{"compound": "YHfAu6", "space_group": "Pmm2", "method": "r2SCAN meta-GGA", "colour CIELAB (L*)": 78, "colour CIELAB (a*)": -2, "colour CIELAB (b*)": 8, "colour CIELAB (C*)": 9}